r2SCANh gives Sr5Ag6HgAs6O24 (P-1, No. 2) a net moment of 0.00 μB/atom.
r²SCAN predicts that TiAgTe2 (P3m1, No. 156) (remark: the magnetic order is undecided) has a net moment of 0.25 μB/atom.